Simulation summary

Formula  Theory  Remark  Result
Ru3Pb/a-SiO2  DFT (r2SCAN)  a learned potential made the glass  effective work function 4.168 eV; work function of the parted electrode 4.174 eV; unrelaxed work of separation 0.048 J/m²
largely disordered Ca on amorphous ZrO2 with 7 O/nm² between them  DFT (r2SCAN)  a learned potential made the glass; this method failed its lab check  effective work function 3.416 eV
crystalline Ir3Al/a-Al2O3, with 7 O/nm² at the interface  DFT (r2SCAN)  a learned potential made the glass; this method failed its lab check  effective work function 5.361 eV
Re on amorphous HfO2  DFT (r2SCAN)  a learned potential made the glass; this method failed a lab check: effective work function on HfO₂  effective work function 4.154 eV